Calculated properties

| crystal | space group | case | theory | remark | result | lab value |
|---|---|---|---|---|---|---|
| AgCuS | P63/mmc | on the lattice of NaCuS | r2SCAN | without LO-TO splitting | highest Γ-point phonon frequency 226 cm-1 | - |
| CaPdAgGa intermetallic | R3m | using the CaPdCuGa cell parameters | r2SCAN | - | mean density of states in a window of roughly ±0.2 eV centred on E$_F$ 0.455 states/eV per atom; mean Fermi velocity ⟨v$_F$⟩ 7.439 10⁵ m/s; isotropically averaged Drude plasma energy 6.483 eV; Drude plasma frequency for light polarized in the basal plane 7.382 eV; unscreened plasma frequency along c 4.134 eV; bulk resistivity × MFP, directional mean 10.38 10⁻¹⁶ Ω m² | - |
| Ag$_2$CdSiSeTe$_3$ | Cm | -2.4% equibiaxial strain in (100) | HISS | - | calculated min. direct gap 1.623 eV; total energy per atom referenced to zero strain 8.766 meV/atom; ⟨σ$_∥$⟩ (tension positive) -1.956 GPa | - |
| bismuth diselenide (BiSe$_2$) | P-1 | - | rVV10 | - | lowest ω$_{opt}$(Γ) (< 0 if imaginary) 33.96 cm-1 | - |
| lead zinc sulfide (Pb$_2$ZnS$_3$) | Immm | - | rVV10+SOC | - | atomic volume 23.9 A^3/atom | - |
| scandium gallium nitride (Sc$_3$GaN$_4$) | I4/mmm | at p = 5 GPa | r2SCAN | - | atomic volume 10.8 A^3/atom | - |
| In2Ga3P4Sb | R3m | - | PET-MAD-S 1.6 (machine-learned potential) | - | Hill-averaged shear modulus G$_H$ 35.16 GPa; Hill-averaged Young's modulus 89.35 GPa; second-order elastic constant C$_{11}$ 115.0 GPa; second-order elastic constant C$_{12}$ 40.95 GPa; second-order elastic constant C$_{13}$ 34.98 GPa; second-order elastic constant C$_{33}$ 133.2 GPa | - |
| BaAl2S4 | I422 | - | WC | - | calculated min. direct gap 3.868 eV | BaAl2S4 (cubic, Pa-3): band gap 4.1 eV |